{"compound": "Co2 Pb5", "space_group": "R-3m", "method": "PBEsol+DMFT", "highest long-lived on-site d-electron moment in the paramagnetic (PM) phase [μB]": 0.273, "highest instantaneous on-site magnetic moment of the d electrons [μB]": 1.419, "quasiparticle mass enhancement": 1.395}
{"compound": "Co1 Ni2 Pt3 V3", "space_group": "Imm2", "method": "PBEsol+DMFT", "highest long-lived on-site d-electron moment in the paramagnetic (PM) phase [μB]": 0.570, "highest instantaneous on-site magnetic moment of the d electrons [μB]": 2.018, "quasiparticle mass enhancement": 1.493}
{"compound": "Bi1 Cr1 Te2", "space_group": "R-3m", "system": "pressurized to 3 GPa", "method": "PBEsol+DMFT", "highest long-lived on-site d-electron moment in the paramagnetic (PM) phase [μB]": 2.996, "highest instantaneous on-site magnetic moment of the d electrons [μB]": 3.273}
{"compound": "Al3 Co1 Cu2 Sc3", "space_group": "P-62m", "method": "PBEsol+DMFT", "highest long-lived on-site d-electron moment in the paramagnetic (PM) phase [μB]": 0.193, "highest instantaneous on-site magnetic moment of the d electrons [μB]": 1.353, "quasiparticle mass enhancement": 1.086}
{"compound": "rock-salt vanadium carbide", "method": "PBEsol+DMFT", "highest long-lived on-site d-electron moment in the paramagnetic (PM) phase [μB]": 0.098, "highest instantaneous on-site magnetic moment of the d electrons [μB]": 1.722, "quasiparticle mass enhancement": 1.177}
{"compound": "Fe1 Pd1 S2", "space_group": "P-6m2", "system": "-3% axial strain in the [0001] direction", "method": "PBEsol+DMFT", "highest long-lived on-site d-electron moment in the paramagnetic (PM) phase [μB]": 0.513, "highest instantaneous on-site magnetic moment of the d electrons [μB]": 1.742, "quasiparticle mass enhancement": 1.500}
{"compound": "Fe1 O6 Pb1 Te1", "space_group": "P312", "method": "PBEsol+DMFT", "highest long-lived on-site d-electron moment in the paramagnetic (PM) phase [μB]": 2.178, "highest instantaneous on-site magnetic moment of the d electrons [μB]": 2.453}
{"compound": "Ru2Cu7Al3", "space_group": "I-4m2", "system": "+1% biaxial strain in the (001) plane", "method": "PBEsol+DMFT", "highest long-lived on-site d-electron moment in the paramagnetic (PM) phase [μB]": 0.288, "highest instantaneous on-site magnetic moment of the d electrons [μB]": 1.450, "quasiparticle mass enhancement": 1.207}
{"compound": "Ge3 V5", "space_group": "P6_3/mcm", "system": "-1% axial strain in the [1-100] direction", "method": "PBEsol+DMFT", "highest long-lived on-site d-electron moment in the paramagnetic (PM) phase [μB]": 0.615, "highest instantaneous on-site magnetic moment of the d electrons [μB]": 2.031, "quasiparticle mass enhancement": 1.558}
{"compound": "Cu2 Mn1 Rh5", "space_group": "I4/mmm", "method": "PBEsol+DMFT", "highest long-lived on-site d-electron moment in the paramagnetic (PM) phase [μB]": 2.814, "highest instantaneous on-site magnetic moment of the d electrons [μB]": 3.232}
{"compound": "Al1 Ir1 Li1 Nb1", "space_group": "P4/nmm", "method": "PBEsol+DMFT", "highest long-lived on-site d-electron moment in the paramagnetic (PM) phase [μB]": 0.106, "highest instantaneous on-site magnetic moment of the d electrons [μB]": 1.730, "quasiparticle mass enhancement": 1.084}
{"compound": "Co1 Cu1 Ti1 Zn1", "space_group": "F-43m", "method": "PBEsol+DMFT", "highest long-lived on-site d-electron moment in the paramagnetic (PM) phase [μB]": 0.503, "highest instantaneous on-site magnetic moment of the d electrons [μB]": 1.660, "quasiparticle mass enhancement": 1.615}
{"compound": "Ca1 Ni2 Sb2", "space_group": "P4/nmm", "method": "PBEsol+DMFT", "highest long-lived on-site d-electron moment in the paramagnetic (PM) phase [μB]": 0.085, "highest instantaneous on-site magnetic moment of the d electrons [μB]": 0.942, "quasiparticle mass enhancement": 1.267}
{"compound": "Mn1 Mo1 P2", "space_group": "P6_3/mmc", "method": "PBEsol+DMFT", "highest long-lived on-site d-electron moment in the paramagnetic (PM) phase [μB]": 1.268, "highest instantaneous on-site magnetic moment of the d electrons [μB]": 2.222, "quasiparticle mass enhancement": 2.904}
{"compound": "Ag2 Fe3 Ge1", "space_group": "R-3m", "method": "PBEsol+DMFT", "remark": "not the ground state", "highest long-lived on-site d-electron moment in the paramagnetic (PM) phase [μB]": 2.075, "highest instantaneous on-site magnetic moment of the d electrons [μB]": 2.448}
{"compound": "SrCaRuH6", "space_group": "F-43m", "method": "PBEsol+DMFT", "highest long-lived on-site d-electron moment in the paramagnetic (PM) phase [μB]": 0.000, "highest instantaneous on-site magnetic moment of the d electrons [μB]": 1.191}
{"compound": "Fe3 Ga1 N1", "space_group": "Cmcm", "system": "+1.5% (001) biaxial strain, out-of-plane dimension fixed", "method": "PBEsol+DMFT", "highest long-lived on-site d-electron moment in the paramagnetic (PM) phase [μB]": 1.793, "highest instantaneous on-site magnetic moment of the d electrons [μB]": 2.339, "quasiparticle mass enhancement": 3.759}
{"compound": "Ba2 O6 Ru1 Ti1", "space_group": "I4/mmm", "method": "PBEsol+DMFT", "highest long-lived on-site d-electron moment in the paramagnetic (PM) phase [μB]": 1.576, "highest instantaneous on-site magnetic moment of the d electrons [μB]": 2.002}
{"compound": "Ca3 Cr1 Hf1 O7", "space_group": "I4mm", "method": "PBEsol+DMFT", "highest long-lived on-site d-electron moment in the paramagnetic (PM) phase [μB]": 1.965, "highest instantaneous on-site magnetic moment of the d electrons [μB]": 2.321}
{"compound": "Al1 Ga2 Ni6", "space_group": "C2/m", "method": "PBEsol+DMFT", "highest long-lived on-site d-electron moment in the paramagnetic (PM) phase [μB]": 0.107, "highest instantaneous on-site magnetic moment of the d electrons [μB]": 0.985, "quasiparticle mass enhancement": 1.460}
{"compound": "Co6 Ta1 Ti5", "space_group": "Cmmm", "method": "PBEsol+DMFT", "highest long-lived on-site d-electron moment in the paramagnetic (PM) phase [μB]": 0.553, "highest instantaneous on-site magnetic moment of the d electrons [μB]": 1.624, "quasiparticle mass enhancement": 1.760}
{"compound": "O5 Ti4", "space_group": "I4/m", "method": "PBEsol+DMFT", "highest long-lived on-site d-electron moment in the paramagnetic (PM) phase [μB]": 0.167, "highest instantaneous on-site magnetic moment of the d electrons [μB]": 1.433, "quasiparticle mass enhancement": 1.362}
{"compound": "technetium hexafluoride", "space_group": "R-3", "system": "pressurized to 4 GPa", "method": "PBEsol+DMFT", "highest long-lived on-site d-electron moment in the paramagnetic (PM) phase [μB]": 0.849, "highest instantaneous on-site magnetic moment of the d electrons [μB]": 1.651}
{"compound": "Co3 Ir3 Mo2", "space_group": "Pm", "method": "PBEsol+DMFT", "highest long-lived on-site d-electron moment in the paramagnetic (PM) phase [μB]": 0.473, "highest instantaneous on-site magnetic moment of the d electrons [μB]": 1.767, "quasiparticle mass enhancement": 1.461}
{"compound": "hcp chromium", "space_group": "P6_3/mmc", "method": "PBEsol+DMFT", "highest long-lived on-site d-electron moment in the paramagnetic (PM) phase [μB]": 0.344, "highest instantaneous on-site magnetic moment of the d electrons [μB]": 2.023, "quasiparticle mass enhancement": 1.365}
{"compound": "Al4 Fe7 In1", "space_group": "P-3m1", "method": "PBEsol+DMFT", "highest long-lived on-site d-electron moment in the paramagnetic (PM) phase [μB]": 1.719, "highest instantaneous on-site magnetic moment of the d electrons [μB]": 2.299}
{"compound": "Li3 Nb1 S2 Se2", "space_group": "Cmm2", "system": "+0.8% equibiaxial strain in (100)", "method": "PBEsol+DMFT", "highest long-lived on-site d-electron moment in the paramagnetic (PM) phase [μB]": 0.083, "highest instantaneous on-site magnetic moment of the d electrons [μB]": 1.662}
{"compound": "N6 Ta1 Ti1 Zr4", "space_group": "Amm2", "system": "+1% equibiaxial strain in (100)", "method": "PBEsol+DMFT", "highest long-lived on-site d-electron moment in the paramagnetic (PM) phase [μB]": 0.058, "highest instantaneous on-site magnetic moment of the d electrons [μB]": 1.420, "quasiparticle mass enhancement": 1.037}
{"compound": "Cs2 F6 Fe1 Rb1", "space_group": "I4/m", "method": "PBEsol+DMFT", "highest long-lived on-site d-electron moment in the paramagnetic (PM) phase [μB]": 4.808, "highest instantaneous on-site magnetic moment of the d electrons [μB]": 4.826}
{"compound": "Fe1 Ir1 Ni6", "space_group": "P4/mmm", "method": "PBEsol+DMFT", "highest long-lived on-site d-electron moment in the paramagnetic (PM) phase [μB]": 2.579, "highest instantaneous on-site magnetic moment of the d electrons [μB]": 2.779}
{"compound": "Co1 Fe1 Pt5", "space_group": "R3m", "method": "PBEsol+DMFT", "highest long-lived on-site d-electron moment in the paramagnetic (PM) phase [μB]": 2.688, "highest instantaneous on-site magnetic moment of the d electrons [μB]": 2.893}
{"compound": "Fe3 Ga4 Mn1", "space_group": "P4/mmm", "system": "at the lattice parameters of MnFe3Al4", "method": "PBEsol+DMFT", "highest long-lived on-site d-electron moment in the paramagnetic (PM) phase [μB]": 2.246, "highest instantaneous on-site magnetic moment of the d electrons [μB]": 2.760}